Calculated properties

When GaAl₃PAs₃ (space group Cm, No. 8) is calculated with PBEsol, the E_f is -0.4 eV per atom.
We ran PBEsol on ordered InP₀.₇₅As₀.₂₅ (space group P4̄3m, No. 215) and found that its E_f is -0.2 eV per atom.
We ran PBEsol on LiBeSb (space group F4̄3m, No. 216) and found that its E_f is -0.2 eV per atom.
We ran HSE06 on CdZnSi₂Sb₂P₂ (space group C2, No. 5) and found that its E_f is -0.1 eV per atom.
We ran LDA on PbSn₅Te₆ (space group C2/m, No. 12) (remark: doubtful: it includes the strain energy of another functional's geometry) and found that its E_f is -0.3 eV per atom.
When MgTiIrAl (space group F4̄3m, No. 216) is calculated with r2SCAN, the E_f is -0.8 eV per atom.
When YMn₂Ga₂C (space group P4/mmm, No. 123) is calculated with r2SCAN, the E_f is -0.4 eV per atom.
We ran PET-MAD-S 1.6 (machine-learned potential) on Li2InScSe3S (space group P1) and found that its E_f is -1.4 eV per atom.
We ran PBEsol on Cd₄Zn₂S₃Se₃ (space group P3m1, No. 156) and found that its E_f is -0.6 eV per atom.
We ran LAK on Ag₂CdSnS₂Se₂ (space group Fmm2, No. 42) (remark: doubtful: it includes the strain energy of another functional's geometry) and found that its E_f is -0.5 eV per atom.
We ran rVV10 on In3Ga3SSe5 (space group Cm) and found that its E_f is -0.5 eV per atom.
We ran r2SCAN on Cs₂ThBr₅I (space group I4mm, No. 107) and found that its E_f is -2.2 eV per atom.
We ran SevenNet-l3i5 (machine-learned potential) on W2Sn2Te5Se3 (space group Pm) (remark: doubtful: it includes the strain energy of another functional's geometry) and found that its E_f is -0.1 eV per atom.
When ZrTiV₂Si₂ (space group P4mm, No. 99) is calculated with PBEsol, the E_f is -0.7 eV per atom.
When HfZr3C4 (space group Pm-3m) is calculated with PBEsol, the E_f is -1.0 eV per atom.
When Mg2Zr2Zn (space group I4/mmm) is calculated with r2SCAN+rVV10+SOC, the E_f is -0.1 eV per atom.
When Ca4Au4As3P (space group Fmm2) is calculated with HSE06, the E_f is -0.9 eV per atom.
When Mn₅Al (space group P4/mmm, No. 123) is calculated with PBEsol, the E_f is -0.1 eV per atom.
When BaAl₂Se₂Te₂ (space group Cccm, No. 66) is calculated with vdW-DF3-opt1, the E_f is -1.1 eV per atom.
We ran r2SCAN+rVV10 on ZrPtS₂Se₂ (space group C2/m, No. 12) and found that its E_f is -1.0 eV per atom.
When Ir2PtCuAl4 (space group C222) is calculated with vdW-DF3-opt1, the E_f is -0.8 eV per atom.
We ran PBEsol on Cr₃N₂ (space group R3̄m, No. 166) and found that its E_f is -0.6 eV per atom.
We ran PBEsol on Ge₆S₂SeTe₃ (space group C2/m, No. 12) and found that its E_f is -0.2 eV per atom.
We ran optB88-vdW on YAgSe₂ (space group P4̄2₁m, No. 113) and found that its E_f is -1.3 eV per atom.
We ran PBEsol on ZrRuAuZn (space group Pmmm) and found that its E_f is -0.4 eV per atom.
We ran r2SCAN+D3(BJ) on wurtzite-derived Zn₂PN₃ (remark: doubtful: it includes the strain energy of another functional's geometry) and found that its E_f is -0.6 eV per atom.
When Ti2PdIn (space group P4/mmm) is calculated with RPA@r2SCAN (remark: doubtful: it includes the strain energy of another functional's geometry), the E_f is -0.4 eV per atom.
When WMoC2 (space group Amm2) is calculated with HSE06 (remark: doubtful: it includes the strain energy of another functional's geometry), the E_f is -0.2 eV per atom.
We ran RPA@r2SCAN on MoAl4 (space group I4/m) and found that its E_f is -0.2 eV per atom.
When SrMgGaGe₂ (space group I4̄m2, No. 119) is calculated with PBEsol, the E_f is -0.4 eV per atom.
When Rb₂AgAuTe₂ (space group P6̄m2, No. 187) is calculated with mBEEF, the E_f is -0.8 eV per atom.
We ran rev-vdW-DF2 on La2Zn2Al4SiGe (space group Amm2) and found that its E_f is -0.4 eV per atom.